{"formula": "monoclinic Sb6S2Se2Te5", "sg": "C2/m", "xc": "r2SCAN+D3(BJ)", "remark": "without LO-TO splitting", "highest-frequency Γ mode without LO–TO splitting [cm⁻¹]": 243}
{"formula": "InGa2AlP4", "sg": "C2/m", "case": "on the lattice of InGa2AlAs4", "xc": "MACE-MPA-0 (machine-learned potential)", "remark": "without LO-TO splitting", "highest-frequency Γ mode without LO–TO splitting [cm⁻¹]": 230}
{"formula": "trigonal SnGeSiO6", "sg": "P312", "xc": "PBEsol", "remark": "without LO-TO splitting", "highest-frequency Γ mode without LO–TO splitting [cm⁻¹]": 752}
{"formula": "Mg3Zn2Te5", "sg": "I-4m2", "xc": "HSE06", "remark": "without LO-TO splitting", "highest-frequency Γ mode without LO–TO splitting [cm⁻¹]": 298}
{"formula": "rhombohedral magnesium thioaluminate", "sg": "R-3m", "xc": "rVV10", "remark": "without LO-TO splitting", "highest-frequency Γ mode without LO–TO splitting [cm⁻¹]": 567}
{"formula": "tetragonal VIr", "case": "+0.5% biaxial strain in the (100) plane", "xc": "HSE06", "remark": "without LO-TO splitting", "highest-frequency Γ mode without LO–TO splitting [cm⁻¹]": 252}
{"formula": "tetragonal ScAg5", "sg": "P4/mmm", "xc": "HSE06", "remark": "without LO-TO splitting", "highest-frequency Γ mode without LO–TO splitting [cm⁻¹]": 190}
{"formula": "Ti2HgCl4", "sg": "C2/m", "xc": "PET-OMAD-S+D3(BJ) (machine-learned potential)", "remark": "without LO-TO splitting", "highest-frequency Γ mode without LO–TO splitting [cm⁻¹]": 392}